polar orthorhombic (Pca21) ZrO2 with Ge on 3.12% of the cation sites and uncompensated vacancies on 1.56% of the O sites, stress-free, one quasi-random Zr31GeO63 cell, single domain, axis 1 the long one and 3 along the polarization as counted from fluorite | DFT-PBEsol (remark: not checked against measurements) | piezoelectric constant e33 -1.65 C/m² | piezoelectric constant e31 -1.56 C/m² | piezoelectric constant e32 -1.87 C/m² | piezoelectric constant e15 -0.44 C/m² | piezoelectric constant e24 0.75 C/m²
Hf0.5Zr0.5O2 in the polar orthorhombic Pca2_1 structure with La replacing 3.12% and Y replacing 3.12% of the cations, charge-balanced by vacancies on 1.56% of the O sites, unstressed, one Hf15Zr15LaYO63 special quasi-random structure, single-domain, long axis labelled 1, positive 3 along the polarization relative to the fluorite parent phase | DFT-HSE06 (remark: not checked against measurements) | piezoelectric constant e33 -1.35 C/m² | piezoelectric constant e31 -1.71 C/m² | piezoelectric constant e32 -1.64 C/m² | piezoelectric constant e15 -0.29 C/m² | piezoelectric constant e24 0.54 C/m²
polar orthorhombic ZrO2 (space group 29) with a cation-site Ge fraction of 6.25%, (111)-oriented film, ε = -1% (biaxial), one Zr30Ge2O64 special quasirandom structure, monodomain, x1 along the long cell axis, x3 along P referenced to fluorite | DFT-PBEsol (remark: not checked against measurements) | piezoelectric constant e33 -2.14 C/m² | piezoelectric constant e31 -2.18 C/m² | piezoelectric constant e32 -2.34 C/m² | piezoelectric constant e15 -0.37 C/m² | piezoelectric constant e24 1.00 C/m²
polar o-ZrO2 with 6.25% of the cations replaced by Y and 1.56% of the O sites left vacant as compensation, (001)-oriented film, ε = -1% (biaxial), one Zr30Y2O63 special quasirandom structure, monodomain, x1 along the long cell axis, x3 along P referenced to fluorite | r2SCAN+rVV10 (remark: not checked against measurements) | piezoelectric constant e33 -1.23 C/m² | piezoelectric constant e31 -0.79 C/m² | piezoelectric constant e32 -1.82 C/m² | piezoelectric constant e15 -0.07 C/m² | piezoelectric constant e24 0.77 C/m²
wurtzite Al0.75Sc0.25N with Y on 16.7% of the cation sites, (0001) film at -2% biaxial strain, one quasi-random Al28Sc12Y8N48 cell, single domain | DFT (LDA) (remark: not checked against measurements) | piezoelectric constant e33 2.25 C/m² | piezoelectric constant e31 -0.82 C/m² | piezoelectric constant e15 -0.49 C/m² | piezoelectric constant e31,f of a clamped film -2.28 C/m²
wurtzite-type AlN with gallium substituted on 12.5% and lanthanum on 12.5% of the cation sites, stress-free, Al36Ga6La6N48 SQS supercell, one configuration, monodomain | r2SCAN+rVV10 (remark: not checked against measurements) | piezoelectric constant e33 1.48 C/m² | piezoelectric constant e31 -0.52 C/m² | piezoelectric constant e15 -0.55 C/m² | piezoelectric constant e31,f of a clamped film -1.03 C/m²
wurtzite AlN with Mg on 16.7% of the cation sites and Ge on 16.7% of the cation sites, stress-free, one quasi-random Al32Mg8Ge8N48 cell, single domain | r2SCAN+rVV10 (remark: not checked against measurements) | piezoelectric constant e33 1.34 C/m² | piezoelectric constant e31 -0.56 C/m² | piezoelectric constant e15 -0.32 C/m² | piezoelectric constant e31,f of a clamped film -0.95 C/m²
wz-Al0.83Sc0.17N with a cation-site Y concentration of 12.5%, stress-free, Al34Sc8Y6N48 SQS supercell, one configuration, monodomain | DFT-r2SCAN (remark: not checked against measurements) | piezoelectric constant e33 2.19 C/m² | piezoelectric constant e31 -0.71 C/m² | piezoelectric constant e15 -0.30 C/m² | piezoelectric constant e31,f of a clamped film -1.89 C/m²